First-principles data

Calculations on gaseous LaCl2(OtBu) (name: (tert-butoxo)dichlorolanthanum) with G0W0@ωB97X-D3(BJ)//ωB97X-D3(BJ) (remark: not checked against measurements) yield a vertical ionization energy from occupied level 19 (counted from the HOMO, degenerate levels as one) of 30.4 eV.